Simulation summary

DD-PBE0 on HSE06 geometries predicts that carbon on the silicon site next to a vacancy on the silicon sublattice in 4H-silicon carbide (4H polytype, charge -3, spin 1/2, on the hexagonal site of Si and the quasi-cubic site of Si, about Cs symmetry) has a sum of C atomic spin populations of 0.95 electrons and a sum of Si atomic spin populations of 0.05 electrons.